Simulation summary

formula	space group	system	theory	ionization potential [eV]
BiSbBr6	R3	2D sheet, N = 2 layers	optB88-vdW	7.2